Simulation summary

With r2SCAN+rVV10, we obtain for the reaction O-[C4H12NSi]* + Hf(NO3)4 → O-Hf(NO3)3* + [C4H12NSi]NO3 at a full inhibitor layer of bis(dimethylamino)dimethylsilane (bound by SiMe2(NMe2)2 + H* → SiC4H12N* + C2H7N; 1.7 per nm²) on amorphous HfO2 surface with an OH density of 6.7 nm⁻² (1.19 nm² of surface per supercell) (remark: an unconfirmed saddle; one patch of a glass that a learned potential made) a shorter reacting Si-O distance at the transition state of 2.06 Å, a longer forming-or-breaking Si-O distance at the TS of 2.37 Å, a smallest of 3 reacting Hf–O interatomic distances at the saddle point of 2.02 Å and a largest of 3 reacting Hf–O interatomic distances at the saddle point of 2.40 Å.